Q: What does r²SCAN give for AlCo2B2 [No. 65] (without spin polarization)?
A: The ρ_calc is 6.26 g/cm^3, the cohesive energy (E_coh) is 5.34 eV per atom and the Fermi-level density of states is 0.642 per eV per atom.

Q: What does r²SCAN give for InCaBr3 [No. 63]?
A: The ρ_calc is 3.99 g/cm^3, the formation energy with respect to competing phases is -7 meV/atom and the cohesive energy (E_coh) is 3.39 eV per atom.

Q: What does r²SCAN give for Rb2CsSiF7 [No. 127]?
A: The ρ_calc is 4.08 g/cm^3, the formation energy with respect to competing phases is -5 meV/atom and the cohesive energy (E_coh) is 4.51 eV per atom.

Q: What does r²SCAN+rVV10 give for ThAsSe [No. 129]?
A: The ρ_calc is 8.86 g/cm^3, the formation energy with respect to competing phases is 7 meV/atom, the cohesive energy (E_coh) is 5.70 eV per atom and the Fermi-level density of states is 0.33 per eV per atom.